Within r2SCAN+rVV10, Hf2SnGeO8 (space group Cmmm) (on the lattice of Hf2TiGeO8) is found to have a hole mass (harmonic mean over directions) of 1.680 m_e.

CsIrS2 (cesium iridium sulfide) (space group R3m) was studied in r2SCAN meta-GGA, where its elastic constant C13 equals 38.91 GPa, its elastic constant C33 equals 112.4 GPa, its elastic constant C44 equals 31.16 GPa, its Poisson's ratio (Hill average) equals 0.268, its longitudinal speed of sound in a polycrystal equals 4.287 km/s and its transverse speed of sound in a polycrystal equals 2.413 km/s.